Compound; Symmetry; Case; Method; Remark; Result
Co3Ni; Pmm2; -; DFT (r2SCAN); -; "EFG Vzz (Ni) 1.18 ×10²¹ V/m²; (Vxx − Vyy)/Vzz at the Ni site 0.35; Ni quadrupolar coupling constant CQ (absolute value) 4.63 MHz; highest Ni NQR frequency 2.36 MHz"
M'-HoTaO4; -; -; GW (G₀W₀@r2SCAN); 4f levels left out; "computed smallest valence-to-conduction band separation at the same k-point 6.74 eV; renormalisation factor Z at the valence-band maximum 0.78; quasiparticle weight at the conduction band minimum 0.82; computed band gap including spin-orbit coupling 6.25 eV; computed minimum direct band gap with spin-orbit coupling 6.66 eV"
LaYZn2Ge2; P6_3/mmc; -; DFT (r2SCAN); -; "mean Bader charge on lanthanum atoms 1.52 e; mean Bader charge on yttrium atoms 1.64 e; mean Bader charge on zinc atoms -0.37 e; mean Bader charge on germanium atoms -1.21 e"
BaAu2Sb2; P4/nmm; -; r2SCAN+rVV10; -; N(EF) with SOC 0.41 per eV per atom
Y2Fe3Al14; P6_3/mmc; -; DFT (r2SCAN); -; electronic DOS at the Fermi energy 0.39 per eV per atom
ZrRu6Al5; Immm; -; DFT (r2SCAN); -; "intraband plasma frequency 4.31 eV; rms band velocity at the Fermi level 3.50 ×10⁵ m/s; interconnect figure of merit ρλ 10.5 ×10⁻¹⁶ Ω m²; ħω_p,min 3.80 eV; max. plasma freq. 4.66 eV; ρλ product along the best axis 9.67 ×10⁻¹⁶ Ω m²"
Ca2TiO4; Pnma; -; GW (G₀W₀@r2SCAN); -; "computed smallest valence-to-conduction band separation at the same k-point 6.92 eV; renormalisation factor Z at the valence-band maximum 0.76; quasiparticle weight at the conduction band minimum 0.82"
Ba2In3GaAl4; P-4m2; -; DFT (r2SCAN); -; V/N 25.8 Å³/atom
YPt3Sn; I4mm; tin-119 Mössbauer spectra; DFT (r2SCAN); -; "Sn Mössbauer isomer shift with respect to CaSnO3 or SnO2 1.61 mm/s; QS(Sn) 1.35 mm/s; EFG Vzz (Sn) -16.2 ×10²¹ V/m²; (Vxx − Vyy)/Vzz at the Sn site 0.00"
Pt4CuZnAl2; R-3m; -; DFT (r2SCAN); -; "real part of the dielectric constant at a wavelength of 633 nm -5.4; imaginary part of the dielectric constant at a wavelength of 633 nm 9.8"
TbPd2Ge; Pnma; -; DFT (r2SCAN); -; "intraband plasma frequency 2.32 eV; rms band velocity at the Fermi level 3.41 ×10⁵ m/s; interconnect figure of merit ρλ 33.5 ×10⁻¹⁶ Ω m²; ħω_p,min 1.87 eV; max. plasma freq. 2.70 eV; ρλ product along the best axis 25.2 ×10⁻¹⁶ Ω m²"
CuPSe; Pnma; -; DFT (r2SCAN); -; "Cu 3d orbital occupancy per atom 9.7; occupied Cu 3d band centre relative to EF -2.75 eV; P 3p orbital occupancy per atom 3.3; Se 4p orbital occupancy per atom 4.6; occupied Se 4p band centre relative to EF -4.05 eV"